Simulation summary

DFT-PBE gives CuAl2-type CrSb2(101) (thickness t = 10.8 Å) a work function Φ of 4.35 eV.
DFT (LDA) gives a 2D sheet of WNbS4 (Cm, no. 8) (thickness 1 layer) a work function Φ of 6.13 eV.
DFT-PBEsol gives CuZrHf(100) (I4mm, no. 107) (thickness t = 9.5 Å) a work function Φ of 3.66 eV.
WC gives a (111) film of PdCd3 (about 7 Å thick) a work function Φ of 4.41 eV.
DFT-PBEsol predicts that Gd2O2Se(10-11) (P-3m1, no. 164) (thickness t = 6.0 Å) has a work function Φ of 2.04 eV.
DFT-PBEsol predicts that a (110) thin film of ordered PtCd0.5Zn0.5 (about 8 Å thick, with lithium in place of the outermost cadmium) has a work function Φ of 4.43 eV.
vdW-DF-cx predicts that W(110) (Im-3m, no. 229) (thickness t = 20.1 Å) has a work function Φ of 4.94 eV. In experiments on it, the work function is 5.25 eV (bcc, single crystal, (110) face, field emission retarding potential).
DFT-PBE gives TaAs(110) (I4_1md, no. 109) (thickness t = 6.1 Å) a work function Φ of 4.14 eV.
DFT-PBE gives a Cl substitutional on Se (Cl_Se) in a sheet of WSeTe (1 in every 12 substituted) (remark: doubtful) a work function Φ of 3.81 eV.
DFT (LDA) gives the (11-20) surface of millerite (NiS) (thickness t = 14.1 Å) a work function Φ of 5.23 eV.
DFT-PBE gives CoFeBaAs2(100) (I-4m2, no. 119) (thickness t = 3.9 Å) (remark: doubtful) a work function Φ of 4.28 eV.
DFT-PBE gives NbSiC2(11-20) (R3m, no. 160) (thickness t = 9.6 Å) a work function Φ of 3.94 eV.
DFT-PBEsol predicts that NbP(11-20) (P-6m2, no. 187) (thickness t = 11.6 Å) has a work function Φ of 3.95 eV.
DFT-PBEsol predicts that the (11-20) surface of InAlAsSb (R3m) (5.8 Å film) (remark: doubtful: the cell's symmetry or starting geometry may have kept it from a lower structure) has a work function Φ of 4.29 eV.
DFT (LDA) predicts that a (10-10) thin film of TaN (~7 Å thick) has a work function Φ of 4.55 eV.
DFT (r2SCAN) predicts that a (110) thin film of FeCo (~10 Å thick) has a work function Φ of 4.98 eV.